DFT results

| Formula | Space group | Case | Method | Result |
|---|---|---|---|---|
| Ti3Ta2Nb2Ru7 | Pm | neutral Ti vacancy (site 3 of 3), 28-atom cell | r2SCAN meta-GGA | average displacement of first-nearest-neighbor atoms away from the defect site 0.027 angstrom; displacement d<sub>max</sub> of the most displaced host atom 0.197 angstrom |
| Ba2AuTe2F2 | P-4m2 | - | r2SCAN meta-GGA | a 4.629 angstrom; unit cell dimension c 8.732 angstrom |